Simulation summary

an adlayer of SiH on Mo(111) (1.2 nm² cell) was studied in RPBE//rev-vdW-DF2 (remark: lies above a mixture of thinner and denser layers in rev-vdW-DF2), where its mean energy of formation per adsorbate from SiH4(g) and H2(g) at 3.3 per nm² equals -1.85 eV.
Within optB88-vdW//rev-vdW-DF2, the CHC adsorbate layer on the Si termination of hexagonal MoSi2(10-11) (in-plane cell area 1.07 nm²) (remark: not checked against measurements; the surface itself rearranges) is found to have a mean energy of formation per adsorbate from CH4(g) and H2(g) at 8.4 per nm² of 3.15 eV, a mean energy of formation per adsorbate from CH4(g) and H2(g) at 9.4 per nm² of 3.28 eV, a mean energy of formation per adsorbate from CH4(g) and H2(g) at 12.2 per nm² of 3.44 eV and a mean energy of formation per adsorbate from CH4(g) and H2(g) at 14.1 per nm² of 3.72 eV.
Within RPBE//rev-vdW-DF2, CHC adsorbed on Ru(10-15) (in-plane cell area 1.35 nm²) (remark: the surface itself rearranges) is found to have a mean energy of formation per adsorbate from CH4(g) and H2(g) at 11.1 per nm² of 3.30 eV.
an adlayer of SiH3 on Si/Ti-terminated C54-TiSi2(131) (axes a < b < c) (1.11 nm² cell) was studied in rev-vdW-DF2 (remark: not checked against measurements), where its mean energy of formation per adsorbate from SiH4(g) and H2(g) at 6.3 per nm² equals -0.81 eV and its mean energy of formation per adsorbate from SiH4(g) and H2(g) at 8.1 per nm² equals -0.47 eV.